Calculated properties

At the SG4 level, In2AlN3 (P-3m1) (-2.4% biaxial strain in the (0001) plane, other dimensions held) shows a strain energy of 21.96 meV per atom and a mean in-plane stress σ∥ (positive = tensile) of -13.64 GPa. According to EAM (force field), Nb (Fddd) (-0.75% biaxial strain in the (010) plane) has a strain energy of 1.204 meV per atom and a mean in-plane stress σ∥ (positive = tensile) of -1.432 GPa.